B1 Sb1, 2D form by GGA-PBE -> ionization energy 4.51 eV
InGaS2, sheet, on the lattice of InGaSe2 by HSE06@PBE (remark: doubtful) -> ionization energy 6.70 eV
Bi1 I6 Sb1, 2D form, uniaxial Δa/a0 = +2%, with a the shortest lattice vector by DFT-LDA -> ionization energy 6.18 eV
hafnium titanium selenide HfTiSe4, 2D form, uniaxial Δa/a0 = +2%, with a the shortest lattice vector by r²SCAN -> ionization energy 5.57 eV
GeGaSbTe4, sheet, +1.2% biaxial strain in its plane by RPBE+SOC (remark: doubtful) -> ionization energy 4.91 eV
BiSbSeTe2, sheet, +1.5% biaxial strain in its plane by r²SCAN+D3(BJ) (remark: doubtful) -> ionization energy 5.53 eV
Pb2 S1 Se1, 2D form by r²SCAN (remark: doubtful) -> ionization energy 4.52 eV
cobalt chloride CoCl2, 2D form by r²SCAN -> ionization energy 6.97 eV
BaBrI, sheet by GGA-PBEsol (remark: doubtful) -> ionization energy 7.15 eV
Ge1 Sb2 Se1 Te3, 2D form by HSE06@PBE (remark: doubtful) -> ionization energy 4.58 eV
I4 Nb1 S2 Se2 Ta1, 2D form by DFT-LDA -> ionization energy 5.27 eV
Bi1 Sb3 Se3 Te3, 2D form by DFT-LDA (remark: doubtful) -> ionization energy 5.66 eV
lead oxide PbO, 2D form, ε_biax = +3% in plane by GGA-PBEsol -> ionization energy 4.52 eV
palladium telluride PdTe2, 2D form, ε_biax = +1% in plane by GGA-PBEsol -> ionization energy 5.21 eV
WSSe, sheet by GGA-PBE (remark: doubtful) -> ionization energy 5.76 eV
Ag1 Bi1 P2 S6, 2D form by HSE06+D3(BJ) (remark: doubtful) -> ionization energy 6.93 eV